{"compound": "tetragonal AuBaNiSn2", "space_group": "P4/nmm", "method": "r²SCAN", "remark": "metallic, and in good metals electrons carry most of the heat", "ratio of bulk to shear moduli (K/G)": 2.50, "compressional wave velocity [km s⁻¹]": 3.54, "transverse speed of sound [km s⁻¹]": 1.81, "vm [km s⁻¹]": 2.02, "Debye temperature [K]": 209, "minimum lattice contribution to the thermal conductivity [W/(m K)]": 0.48}
{"compound": "monoclinic InMg8Rh2", "space_group": "C2/m", "method": "r²SCAN", "remark": "metallic, and in good metals electrons carry most of the heat", "ratio of bulk to shear moduli (K/G)": 2.82, "compressional wave velocity [km s⁻¹]": 4.03, "transverse speed of sound [km s⁻¹]": 1.98, "vm [km s⁻¹]": 2.22, "Debye temperature [K]": 241, "minimum lattice contribution to the thermal conductivity [W/(m K)]": 0.59}
{"compound": "orthorhombic AlNiS2", "space_group": "I212121", "method": "r²SCAN", "ratio of bulk to shear moduli (K/G)": 2.53, "compressional wave velocity [km s⁻¹]": 6.31, "transverse speed of sound [km s⁻¹]": 3.21, "vm [km s⁻¹]": 3.60, "Debye temperature [K]": 410, "minimum lattice contribution to the thermal conductivity [W/(m K)]": 1.0}
{"compound": "Zr4TiRu5", "space_group": "P4/mmm", "method": "r²SCAN", "remark": "metallic, and in good metals electrons carry most of the heat", "ratio of bulk to shear moduli (K/G)": 2.19, "compressional wave velocity [km s⁻¹]": 5.91, "transverse speed of sound [km s⁻¹]": 3.15, "vm [km s⁻¹]": 3.52, "Debye temperature [K]": 410, "minimum lattice contribution to the thermal conductivity [W/(m K)]": 1.0}